First-principles data

| Compound | Space group | Method | Remark | Highest Γ-point phonon frequency [cm^-1] |
|---|---|---|---|---|
| Pb2HfZrO6 (lead hafnium zirconium oxide) | Pmm2 | SevenNet-0 (machine-learned potential) | without LO-TO splitting | 691 |